First-principles data

In2GaAl3Sb5As (Cm) by r2SCAN -> harmonic mean of the directional hole effective masses 0.122 m₀, formation energy referenced to the Cm phases of In2GaAl3Sb6 and In2GaAl3As6 7.477 meV atom⁻¹